Formula  Case  Method  Remark  Result
amorphous Al2O3 with 7.2 F per nm²  surface Al atom (bonded to 4 O, and to Cl of the adsorbate; 3.1 Å below the adsorbate-free surface's top heavy atom) beside reacted HfCl4 (split into Cl3Hf (on F and O) and Cl (on Al)), coverage 0.90 per nm²  r2SCAN ΔSCF on r2SCAN+rVV10 geometries  its lab check passed, but had no case like this; one small patch, and a learned potential made the glass; the surface is metastable, as it has a lower form; other products may be lower  Al 2p3/2 chemical shift referenced to the substrate's own Al 2p3/2 line -0.32 eV; initial-state contribution to the substrate-referenced aluminum 2p3/2 binding-energy shift -0.28 eV; Al 2p3/2 XPS shift due to final-state effects, measured from the substrate's own peak -0.04 eV
clean RuAl(110)  surface Al atom (bonded to 6 Ru and 3 Al, and to 2 C and Co of the adsorbate; 0.2 Å below the adsorbate-free surface's top heavy atom) beside intact adsorbed dicobalt hexacarbonyl tert-butylacetylene, coverage 1.00 per nm²  PBEsol ΔSCF on r2SCAN+rVV10 geometries  its lab check passed, but had no case like this; at best metastable, as a reacted form is lower  Al 2p3/2 chemical shift referenced to the substrate's own Al 2p3/2 line 0.66 eV
bare AlN(10-10)  surface Al atom (bonded to 3 N, and to N of the adsorbate; 0.1 Å above the adsorbate-free surface's top heavy atom) beside the adsorbed product of the step SiMe3(NMe2) → SiMe3* + NMe2*, coverage 1.08 per nm²  r2SCAN ΔSCF on r2SCAN+rVV10 geometries  its lab check passed, but had no case like this; the product may have lower forms  Al 2p3/2 chemical shift referenced to the substrate's own Al 2p3/2 line 0.36 eV; initial-state contribution to the substrate-referenced aluminum 2p3/2 binding-energy shift 0.19 eV; Al 2p3/2 XPS shift due to final-state effects, measured from the substrate's own peak 0.17 eV
bare NiAl(110)  surface Al atom (bonded to 6 Ni and 3 Al, and to Cl of the adsorbate; 0.2 Å above the adsorbate-free surface's top heavy atom) beside reacted GaCl3 (split into Cl2Ga (on Al and Ni) and Cl (on Al and Ni)), coverage 1.08 per nm²  PBEsol ΔSCF on r2SCAN+rVV10 geometries  its lab check passed, but had no case like this; other products may be lower  Al 2p3/2 chemical shift referenced to the substrate's own Al 2p3/2 line 0.50 eV
bare C54-phase TiSi2(001)  Al atom (in C2H6AlCl; bonded to 2 C and Cl, and to 2 Si and 2 Ti of the surface) of reacted AlMe2Cl (inserted into a surface bond), coverage 0.64 per nm²  r2SCAN ΔSCF on r2SCAN+rVV10 geometries  not checked against measurements; the thin slab distorts; the surface is metastable, as it has a lower form; other products may be lower  Al 2p3/2 core-level shift (CLS) referenced to Al coordinated by 2 C and Cl in the free AlMe2Cl molecule, aligned to the vacuum level by adding the adsorbate-free surface's work function -2.98 eV; initial-state part of the Al 2p3/2 shift (relative to Al bonded to 2 C and Cl in gaseous AlMe2Cl, after adding the adsorbate-free surface's work function) 0.27 eV; final-state (screening) part of the Al 2p3/2 shift (relative to Al bonded to 2 C and Cl in gaseous AlMe2Cl, after adding the adsorbate-free surface's work function) -3.25 eV
pristine NiSi(010) in the Pnma setting with b as the smallest lattice parameter  Al atom (in AlCl2; bonded to 2 Cl, and to 2 Si of the surface) of reacted AlMeCl2 (split into AlCl2 (on Ni and Si) and CH3 (on Si)), coverage 0.89 per nm²  RPBE ΔSCF on r2SCAN+rVV10 geometries  not checked against measurements; the thin slab distorts; the surface is metastable, as it has a lower form; other products may be lower  core-level Al 2p3/2 binding-energy shift (relative to Al bonded to C and 2 Cl in gaseous AlMeCl2, after adding the adsorbate-free surface's work function) -3.74 eV
F-covered Si(100)-p(2×1) with all dimers doubly occupied (one F per dimer Si)  Al atom (in C5H13AlO; bonded to 2 C and O, and to F of the surface) of reacted AlMe2(OiPr) (turned into C5H13AlFO (with F from the slab, on Si)), coverage 0.85 per nm²  r2SCAN ΔSCF on r2SCAN+rVV10 geometries  not checked against measurements; other products may be lower  Al 2p3/2 BE shift from Al coordinated to O and 2 C in dimethylaluminum isopropoxide (DMAI) vapor -0.24 eV; initial-state part of the Al 2p3/2 shift (relative to Al bonded to O and 2 C in gaseous AlMe2(OiPr)) 1.10 eV; final-state (screening) part of the Al 2p3/2 shift (relative to Al bonded to O and 2 C in gaseous AlMe2(OiPr)) -1.34 eV